When the reaction Mo(CO)6 → Mo(CO)5* + CO* at a full inhibitor layer of octylphosphonic acid (bound by OctPO3H2 → PC8H18O3* + ½ H2; 5.9 per nm²) on bare (110) face of molybdenum (lateral cell area: 1.54 nm²) is calculated with rev-vdW-DF2//r2SCAN+rVV10 (remark: not checked against measurements; from a constrained structure, not a true saddle; the inhibitors move aside, over an unknown barrier), the TS energy relative to separated reactants is 13.84 eV, the Ea from the adsorbed state is 14.14 eV and the TS energy on the inhibited surface relative to that on the uninhibited surface, each at its best site is 18.46 eV. When the reaction O-[C3H9Si]* + Hf(NO3)4 → O-Hf(NO3)3* + [C3H9Si]NO3 at a full inhibitor layer of (dimethylamino)trimethylsilane (bound by SiMe3(NMe2) + H* → SiC3H9* + C2H7N; 2.5 per nm²), less one molecule per cell, on amorphous HfO2 with 6.7 OH per nm² (1.19 nm² cell) is calculated with r2SCAN+rVV10 (remark: not checked against measurements; one patch of a glass that a learned potential made), the TS energy relative to separated reactants is -0.25 eV, the Ea from the adsorbed state is 2.03 eV, the E(adsorbed products) − E(separated reactants) is -0.82 eV and the ΔE, separated reactants → separated products is -0.23 eV. We ran transition-state theory on r2SCAN+rVV10 on the reaction Y(MeCp)3 → C18H20Y* + H* (by C-H scission; Y(MeCp)3 = tris(methylcyclopentadienyl)yttrium) at a full inhibitor layer of (dimethylamino)trimethylsilane (bound by SiMe3(NMe2) → SiC5H14N* + ½ H2; 2.0 per nm²), less one molecule per cell, on bare W(110) (1.48 nm² cell, gas at 10 Pa) (remark: not checked against measurements; assumes that the H is carried off; with estimated vibrations) and found that its lg(r_net / s⁻¹) per site, competing pathways excluded, T = 150 °C is -0.2, its lg(r_net / s⁻¹) per site, competing pathways excluded, T = 250 °C is 2.3 and its lg(r_net / s⁻¹) per site, competing pathways excluded, T = 350 °C is 3.8. When the reaction [C4H9O3P]H* + Ru(EtCp)2 → [C4H9O3P]Ru(EtCp)* + EtCpH (Ru(EtCp)2 = bis(ethylcyclopentadienyl)ruthenium) at a full inhibitor layer of butylphosphonic acid (bound by BuPO3H2 + OH* → PC4H10O3* + H2O; 3.8 per nm²), less one molecule per cell, on disordered RuO2 layer on Ru(0001), with 3.8 OH per nm² (a model of ruthenium's native oxide) (1.57 nm² cell) is calculated with rev-vdW-DF2//r2SCAN+rVV10 (remark: not checked against measurements; its electronic state is in doubt; one patch of a glass that a learned potential made; the reference layer relaxed to a lower form), the E(adsorbed products) − E(separated reactants) is 0.58 eV and the ΔE, separated reactants → separated products is 1.64 eV. When the reaction [C6H6N]* + CoCp2 → C5H5* + [C6H6N]Co(C5H5)* (CoCp2 = bis(cyclopentadienyl)cobalt) at a full inhibitor layer of aniline (bound by aniline → C6H6N* + ½ H2; 1.9 per nm²) on bare (0001) face of ruthenium (1.57 nm² supercell, gas pressure 10 Pa) is calculated with transition-state theory on r2SCAN+rVV10 (remark: not checked against measurements; the product can fall back, so it assumes a further step that takes 1 s; with estimated vibrations), the lg(r_net / s⁻¹) per site, competing pathways excluded, T = 150 °C is -2.3, the lg(r_net / s⁻¹) per site, competing pathways excluded, T = 250 °C is -4.7 and the lg(r_net / s⁻¹) per site, competing pathways excluded, T = 350 °C is -6.3. We ran transition-state theory on rev-vdW-DF2//r2SCAN+rVV10 on the reaction Mo(CO)6 → Mo(CO)5* + CO* at a full inhibitor layer of 1,2,4-triazole (bound by triazole → C2H2N3* + ½ H2; 5.6 per nm²) on bare TiN(100) (1.78 nm² cell, gas at 10 Pa) (remark: not checked against measurements; from a constrained structure, not a true saddle; its electronic state is in doubt; with estimated vibrations) and found that its decadic logarithm of the rate coefficient in s⁻¹ for reaction out of the adsorbed state at 250 °C is -34.0. When the reaction Si-H* + NiCp2 → Si-Ni(C5H5)* + CpH (NiCp2 = bis(cyclopentadienyl)nickel) on H-capped silicon (100)-(2×1) surface, one H on each atom of the dimers (lateral cell area: 1.18 nm²) is calculated with r2SCAN+rVV10 (remark: this method missed its lab check on barriers; a spin crossing wasn't calculated; its electronic state is in doubt), the Ea from the adsorbed state is 0.78 eV and the TS energy relative to separated reactants is 0.29 eV. When the reaction HfCl4 → HfCl4* (between the inhibitors) at a full inhibitor layer of p-toluidine (bound by toluidine → C7H8N* + ½ H2; 4.0 per nm²), less one molecule per cell, on bare (111) face of copper (1.48 nm² supercell, gas pressure 10 Pa) is calculated with transition-state theory on optB88-vdW//r2SCAN+rVV10 (remark: not checked against measurements; from a constrained structure, not a true saddle; the inhibitors move aside, over an unknown barrier; the top may be a constrained point on the way into the layer; with estimated vibrations), the lg(r_net / s⁻¹) per site, competing pathways excluded, T = 150 °C is -1.2, the lg(r_net / s⁻¹) per site, competing pathways excluded, T = 250 °C is -0.9 and the lg(r_net / s⁻¹) per site, competing pathways excluded, T = 350 °C is -0.7. We ran transition-state theory on r2SCAN+rVV10 on the reaction C2H5O* → C2H5* + O* at a full inhibitor layer of ethanol (bound by EtOH → C2H5O* + H*; 5.1 per nm²) on bare C54-TiSi2(001) (1.57 nm² cell) (remark: this method missed its lab check on layers' densities and losses; a lower path may exist; other bonds change too; the loss may only thin the layer; the product can fall back, so it assumes a further step that takes 1 s; the products may lie far above their lowest places; the slab has a lower form; with estimated vibrations) and found that its lg(r_net / s⁻¹) per site, competing pathways excluded, T = 150 °C is -5.6, its lg(r_net / s⁻¹) per site, competing pathways excluded, T = 250 °C is -1.9, its lg(r_net / s⁻¹) per site, competing pathways excluded, T = 350 °C is -0.3 and its lg(r_net / s⁻¹) per site, competing pathways excluded, T = 450 °C is -0.2. When the reaction O-H* + MoO2Cl2 → O-MoO2Cl* + HCl at a full inhibitor layer of trimethoxy(propyl)silane (bound by Si(nPr)(OMe)3 + H* → SiC5H13O2* + CH4O; 2.0 per nm²), less one molecule per cell, on amorphous WO3 with 4.1 × 10¹⁴ OH/cm² (model of W native oxide) (lateral cell area: 1.46 nm²) is calculated with rev-vdW-DF2//r2SCAN+rVV10 (remark: not checked against measurements; from a constrained structure, not a true saddle; one patch of a glass that a learned potential made), the TS energy relative to separated reactants is -0.30 eV, the Ea from the adsorbed state is 0.43 eV and the TS energy on the inhibited surface relative to that on the uninhibited surface, each at its best site is -0.19 eV. When HfCl4 adsorbed on H-capped germanium (100)-(2×1) surface, one H on each atom of the dimers (lateral cell area: 1.28 nm²) is calculated with transition-state theory on optB88-vdW//r2SCAN+rVV10 (remark: not checked against measurements), the Arrhenius parameter Ea of molecular desorption at 250 °C is 0.53 eV, the 150 °C rate constant for desorption as the intact molecule, as log10(k/s⁻¹) is 10.0, the 250 °C rate constant for desorption as the intact molecule, as log10(k/s⁻¹) is 11.2, the 350 °C rate constant for desorption as the intact molecule, as log10(k/s⁻¹) is 12.0 and the 450 °C rate constant for desorption as the intact molecule, as log10(k/s⁻¹) is 12.6. When the reaction AlHMe2 → AlC2H6* + H* (AlHMe2 = hydridodimethylaluminium) on amorphous SiO2 with 4.1 OH/nm² (1.45 nm² supercell, gas pressure 10 Pa) is calculated with transition-state theory on rev-vdW-DF2//r2SCAN+rVV10 (remark: this method missed its lab check on sticking probabilities; one patch of a glass that a learned potential made; the slab has a lower form; with estimated vibrations), the decadic logarithm of the rate coefficient in s⁻¹ for reaction out of the adsorbed state at 250 °C is 1.7.